{"formula": "W(110)/a-HfO2/W(110)", "case": "W atom (bonded to 2 O at 2.18 to 2.22 Å and 10 W at 2.65 to 3.32 Å; in the electrode's outer plane) in a stack", "xc": "LAK ΔSCF on r2SCAN geometries", "remark": "atoms' shifts narrowly missed their lab check; one small model of the interface; the stack has a lower, rebuilt form", "BE(W 4f7/2) from the Fermi level after calibration against a single measured line [eV]": 31.53, "E_B(W 4f) − mean E_B(W 4f, electrode interior) [eV]": 0.37}
{"formula": "orthorhombic-phase Hf0.5Zr0.5O2 layer contacted on both sides by W(001), with oxygen added at 6.0 atoms nm⁻²", "case": "W atom (bonded to 2 O at 2.00 to 2.29 Å and 7 W at 2.65 to 3.10 Å; in the electrode's outer plane that the polarization points towards) in a stack", "xc": "PBEsol ΔSCF on r2SCAN geometries", "remark": "atoms' shifts narrowly missed their lab check; one small model of the interface; the stack has a lower, rebuilt form", "BE(W 4f7/2) from the Fermi level after calibration against a single measured line [eV]": 31.17, "E_B(W 4f) − mean E_B(W 4f, electrode interior) [eV]": 0.12, "initial-state W 4f binding-energy shift with respect to the average line position in the electrode interior [eV]": 0.23, "final-state (screening) contribution to the W 4f binding-energy shift, referenced to the electrode-interior average [eV]": -0.11}
{"formula": "amorphous HfO2 bearing 6.7 OH groups per square nanometer", "case": "W atom (bonded to 6 F, and to O of the surface) of intact adsorbed WF6, surface coverage 0.84 nm⁻²", "xc": "r2SCAN ΔSCF on r2SCAN+rVV10 geometries", "remark": "its lab check passed, but had no case like this; one small patch, and a learned potential made the glass; partly dissociated, with a bond stretched by over 18%; its calibration, in a metal, may not carry over; a bond of the surface opens; less sure, as electrons probably drifted into a level that the hole pulls down; functionals disagree widely; less sure for a transition metal in a compound", "binding energy E_b of the tungsten 4f7/2 level with respect to the vacuum level of the surface without adsorbates (calibrated to one measured line) [eV]": 41.61}
{"formula": "clean NiSi(010) (Pnma setting, b the shortest axis)", "case": "W atom (bonded to O and 4 Cl, and to Si and Ni of the surface) of intact adsorbed WOCl4, surface coverage 0.89 nm⁻²", "xc": "RPBE ΔSCF on r2SCAN+rVV10 geometries", "remark": "its lab check passed, but had no case like this; the thin slab distorts; the surface is metastable, as it has a lower form; its calibration, in a metal, may not carry over; at best metastable, as a reacted form is lower; less sure for a transition metal in a compound", "W 4f7/2 core-electron binding energy (CEBE) from E_F on a scale anchored to one measured line [eV]": 32.57}
{"formula": "pristine tungsten (110) substrate", "case": "surface W atom (bonded to 10 W, and to Cl and Ti of the adsorbate; level with the adsorbate-free surface's top heavy atom; one of 4 alike) beside reacted TiCl4 (split into Cl2Ti (on W) and 2 × Cl (on W)), surface coverage 0.88 nm⁻²", "xc": "RPBE ΔSCF on r2SCAN+rVV10 geometries", "remark": "its lab check passed, but had no case like this; other products may be lower", "W 4f7/2 core-electron binding energy (CEBE) from E_F on a scale anchored to one measured line [eV]": 31.12, "ΔBE(W 4f7/2) vs. the substrate peak [eV]": -0.27}
{"formula": "bare MgO (100) substrate", "case": "W atom (bonded to 6 C, and to Mg of the surface) of intact adsorbed W(CO)6, surface coverage 0.71 nm⁻²", "xc": "HSE06 ΔSCF on r2SCAN+rVV10 geometries", "remark": "its lab check passed, but had no case like this; its calibration, in a metal, may not carry over; less sure for a transition metal in a compound", "binding energy E_b of the tungsten 4f7/2 level with respect to the vacuum level of the surface without adsorbates (calibrated to one measured line) [eV]": 35.94}
{"formula": "α-cristobalite SiO2(101) with 4.9 Q³ silanols/nm²", "case": "W atom (in F5W; bonded to 5 F, and to O of the surface) of the adsorbed product of the step O-H* + WF6 → O-WF5* + HF, surface coverage 0.61 nm⁻²", "xc": "HSE06 ΔSCF on r2SCAN+rVV10 geometries", "remark": "its lab check passed, but had no case like this; its calibration, in a metal, may not carry over; the product may have lower forms; less sure, as electrons probably drifted into a level that the hole pulls down; functionals disagree widely; less sure for a transition metal in a compound", "binding energy E_b of the tungsten 4f7/2 level with respect to the vacuum level of the surface without adsorbates (calibrated to one measured line) [eV]": 44.94}
{"formula": "amorphous SiO2 sandwiched between W(110) electrodes with 1.8 additional O atoms/nm²", "case": "W atom (bonded to 1 O at 2.48 Å, 1 Si at 2.53 Å and 9 W at 2.74 to 3.27 Å; in the electrode's outer plane) in a stack", "xc": "LAK ΔSCF on r2SCAN geometries", "remark": "atoms' shifts narrowly missed their lab check; one small model of the interface; the stack has a lower, rebuilt form", "BE(W 4f7/2) from the Fermi level after calibration against a single measured line [eV]": 31.20, "E_B(W 4f) − mean E_B(W 4f, electrode interior) [eV]": 0.02}
{"formula": "amorphous Al2O3 sandwiched between W(110) electrodes with 6.2 additional O atoms/nm²", "case": "W atom (bonded to 2 O at 2.14 to 2.41 Å, 1 Al at 2.62 Å and 7 W at 2.63 to 3.18 Å; in the electrode's outer plane) in a stack", "xc": "LAK ΔSCF on r2SCAN geometries", "remark": "atoms' shifts narrowly missed their lab check; one small model of the interface; the stack has a lower, rebuilt form", "BE(W 4f7/2) from the Fermi level after calibration against a single measured line [eV]": 31.30, "E_B(W 4f) − mean E_B(W 4f, electrode interior) [eV]": 0.11}
{"formula": "pristine rhodium (111) substrate", "case": "W atom (in C5O5W; bonded to 5 C and O, and to 3 Rh of the surface) of the adsorbed product of the step W(CO)5* → W(CO)4* + CO* (earlier: W(CO)6 dissociates at its bond to CO), surface coverage 1.01 nm⁻²", "xc": "r2SCAN ΔSCF on r2SCAN+rVV10 geometries", "remark": "its lab check passed, but had no case like this; its calibration, in a metal, may not carry over; the product may have lower forms; less sure for a transition metal in a compound", "W 4f7/2 core-electron binding energy (CEBE) from E_F on a scale anchored to one measured line [eV]": 31.18}
{"formula": "O-precovered Ru(0001) (0.25 ML, hcp sites, 2×2)", "case": "W atom (in C5O5W; bonded to 5 C, and to 3 Ru of the surface) of reacted W(CO)6 (split into C5O5W (on Ru) and CO (on Ru)), surface coverage 0.99 nm⁻²", "xc": "PBEsol ΔSCF on r2SCAN+rVV10 geometries", "remark": "its lab check passed, but had no case like this; its calibration, in a metal, may not carry over; other products may be lower; less sure for a transition metal in a compound", "W 4f7/2 core-electron binding energy (CEBE) from E_F on a scale anchored to one measured line [eV]": 31.06}
{"formula": "bare NiAl (110) substrate", "case": "W atom (bonded to 6 C) of intact adsorbed W(CO)6, surface coverage 1.08 nm⁻²", "xc": "r2SCAN ΔSCF on r2SCAN+rVV10 geometries", "remark": "its lab check passed, but had no case like this; its calibration, in a metal, may not carry over; at best metastable, as a reacted form is lower; less sure for a transition metal in a compound", "W 4f7/2 core-electron binding energy (CEBE) from E_F on a scale anchored to one measured line [eV]": 31.94}
{"formula": "(0001) face of beta-Si3N4 bearing 6.0 NH2 and 6.0 NH species per square nanometre", "case": "W atom (in C6O6W; bonded to 6 C) of reacted W(CO)6 (turned into C6H2NO6W (with NH2 from the slab, on Si)), surface coverage 0.67 nm⁻²", "xc": "r2SCAN ΔSCF on r2SCAN+rVV10 geometries", "remark": "its lab check passed, but had no case like this; its calibration, in a metal, may not carry over; other products may be lower; less sure for a transition metal in a compound", "binding energy E_b of the tungsten 4f7/2 level with respect to the vacuum level of the surface without adsorbates (calibrated to one measured line) [eV]": 35.39}